{"compound": "pristine Ge(100) in the p(2×2) asymmetric-dimer structure", "system": "band of the twist of CH2 bonded to C and N (mixed with the rock of CH3 bonded to C; 4 modes per cell) at the reacting site after the step Hf(NEtMe)4 → Hf(NEtMe)3* + NEtMe*, 1.3 nm² supercell", "method": "r²SCAN+rVV10", "remark": "not checked against measurements; the product may have lower forms", "infrared intensity per cell for polarization perpendicular to the surface [km/mol]": 2.0}